Simulation summary

When an O atom (bonded to 2 In and 2 Zn; 2.94 Å from the defect) at interstitial H (charge +1; as a hydroxyl; nearest metals Zn at 2.2 Å, Zn at 2.3 Å, In at 2.7 Å, In at 2.8 Å and Zn at 2.9 Å) in amorphous indium-zinc oxide (1:3 In:Zn) is calculated with r2SCAN (remark: such values missed their lab check; a learned potential made the glass; the sign means little, as η is near 1), the nuclear quadrupole coupling constant C_Q of ¹⁷O is 1.66 MHz and the electric-field-gradient (EFG) asymmetry η is 0.95.